DFT results

Formula	Space group	Theory	Bulk modulus [GPa]
YZrP2	R-3m	GGA-PBEsol	118
ZnCdCu4O6	Pmm2	GGA-PBEsol	90
SrCaCdS3	C2/c	GGA-PBEsol	62
Na3EuBi2S6	C2/m	r²SCAN	44
BaO3	Aea2	SevenNet-0+D3(BJ) (machine-learned potential)	50
Hf2GaC	R-3m	GGA-PBEsol	147
NiAuTe	P4/nmm	HSE	105
CdYZn4	P6/mmm	MACE-MPA-0 (machine-learned potential)	65
SrNi2In3	P6/mmm	GGA-PBEsol	77
La4CdNiO4	Cmmm	HSE	59
NbPtGa	F-43m	PET-OMAD-S (machine-learned potential)	165
BaSr4N2Te2	C2/m	GGA-PBEsol	31
LaRhAsF	P4/nmm	GGA-PBEsol	123
BeZn4Se3Te2	Imm2	PET-OMat-S (machine-learned potential)	53
LaNiCuSi	P6_3mc	GGA-PBEsol	103
ScW2B4	Immm	GGA-PBEsol	296
TiTaNb6	Amm2	HSE	175
ZnGeN2 (zinc germanium nitride)	R3m	PET-MAD-S 1.6 (machine-learned potential)	160
Ta2W4Ti	R-3m	GGA-PBEsol	253
Nb4InSiC2	P-6m2	MACE-MPA-0 (machine-learned potential)	166
SnZrICl5	P1	PET-OMAD-S (machine-learned potential)	12
Ag2ZnSiS2Se2	Fmm2	GGA-PBEsol	67
In5P2Sb3	Imm2	PET-MAD-S 1.6 (machine-learned potential)	50
Zn5In2S8	I-4m2	GGA-PBEsol	58